ωB97M(2)//PBE0-D3(BJ) predicts that the gas-phase reaction ScCp2(vinyl) → ScCp2 + vinyl (remark: not checked against measurements) has a bond dissociation enthalpy (BDE) at 298 K of 313.0 kJ/mol.